DFT results

| Crystal | Space group | System | Functional | Net moment [μB/atom] |
|---|---|---|---|---|
| Bi2Cr2Mn2O9 | Pbam | - | PBE+U | 0.93 |
| MnTe | - | free-standing 2D crystal | PBE | 0.74 |
| WReS3Te | P3m1 | - | LAK | 0.15 |
| cubic V6GaSn | Pm-3 | spins ferromagnetic | SCAN | 0.34 |
| MnFePBr | - | free-standing 2D crystal | LDA | 0.97 |
| orthorhombic W2CrO9 | Cmmm | on the lattice of W2MoO9 | PBE | 0.00 |
| FeCo3Si4 | R3 | - | LDA | 0.05 |
| rutile NiF2 | - | +2.4% biaxial strain in the (001) plane | B3LYP | 0.00 |